Calculated properties

With r2SCAN+rVV10, we obtain for a free-standing (211) film of 5 cation layers cut from antipolar orthorhombic (Pbca) Hf0.5Zr0.5O2 (indexed on a 10.0 × 5.2 × 5.1 Å cell, Hf and Zr in alternate planes, at +1.5% biaxial strain, bare) (remark: not checked against measurements; it may have no barrier to the lower form; only metastable; the k-mesh can miss a band edge) an electron affinity from the bulk band edge for the surface with the higher vacuum level of 2.98 eV and an electron affinity (EA) based on the bulk conduction band edge, on the side where the vacuum level is lower of 2.93 eV.

Calculations on an unsupported 6-cation-layer HfO₂ (100) slab cleaved from the monoclinic P21/c phase (both surfaces substituted, each with 1 × (3 O → 2 N) per 27 Å²) with one-shot HSE06 on r2SCAN+rVV10 orbitals and geometries (remark: not checked against measurements; the k-mesh can miss a band edge) yield an electron affinity (EA) based on the bulk conduction band edge, averaged over the top and bottom surfaces of 0.94 eV.